First-principles data

DFT (r2SCAN) gives W3TiSi2 [C2/c, #15] a V/N of 14.5 Å³ per atom.

r²SCAN+rVV10 gives Pb2FeSb [P-1, #2] a V/N of 27.8 Å³ per atom.

DFT (r2SCAN) gives Al2MnB6 [R-3m, #166] a V/N of 8.4 Å³ per atom.

r²SCAN+U+rVV10 predicts that CrRuSbO7 [P-1] has a V/N of 11.3 Å³ per atom.